Computed values

At the r²SCAN level, a LaTe contact on β-Ga2O3(001) shows an interface energy per unit area of -2.48 J m-2.
According to r²SCAN, a TaC contact on ZnO(0001) has an interface energy per unit area of -1.27 J m-2.
At the r²SCAN level, NbC on β-Ga2O3(-201) shows an interface energy per unit area of 0.20 J m-2.
At the r²SCAN level, a Ni2B contact on c-BN(110) shows an interface energy per unit area of 4.01 J m-2.
According to r²SCAN, Au3Zn on GaAs(001) has an interface energy per unit area of 0.65 J m-2.
According to r²SCAN, a ScRh contact on AlSb(001) has an interface energy per unit area of 0.47 J m-2.
At the r²SCAN level, CuZn on Si(110) shows an interface energy per unit area of 1.10 J m-2.
According to r²SCAN, LaRh2 on GaAs(110) has an interface energy per unit area of -0.17 J m-2.
At the r²SCAN level, ScCu2Ga on Ga2AsP(001) shows an interface energy per unit area of 0.32 J m-2.
At the r²SCAN level, a ScGe contact on ZnO(000-1) shows an interface energy per unit area of -5.36 J m-2.
According to r²SCAN, a Zr5Si3 contact on Si(110), with segregated As has an interface energy per unit area of 0.71 J m-2.
According to r²SCAN, a NiSb2 contact on AlN(000-1) has an interface energy per unit area of 2.03 J m-2.
At the r²SCAN level, Ca5Si3 on Si(001), with segregated P shows an interface energy per unit area of -0.16 J m-2.
According to r²SCAN, a HfN contact on InGaP2(110) has an interface energy per unit area of 1.28 J m-2.
At the r²SCAN level, a Ta2Si contact on c-BN(001) shows an interface energy per unit area of 4.47 J m-2.
At the r²SCAN level, a PdH contact on Ge(111) shows an interface energy per unit area of -0.36 J m-2.
According to r²SCAN, MoIr3 on GaN(0001) has an interface energy per unit area of 1.72 J m-2.
At the r²SCAN level, an Yb3Si5 contact on AlN(000-1) shows an interface energy per unit area of 1.74 J m-2.
At the r²SCAN level, a TaPt2 contact on GaN(10-10) shows an interface energy per unit area of 1.73 J m-2.
At the r²SCAN level, a CuTe contact on 3C-SiC(110) shows an interface energy per unit area of 2.23 J m-2.
According to r²SCAN, a WP2 contact on AlN(000-1) has an interface energy per unit area of 2.45 J m-2.
According to r²SCAN, OsO2 on ZnO(000-1) has an interface energy per unit area of 0.72 J m-2.
According to r²SCAN, a Hf2Si contact on Si(100), with segregated H has an interface energy per unit area of 1.03 J m-2.
According to r²SCAN, a V contact on GaP(100) has an interface energy per unit area of -0.27 J m-2.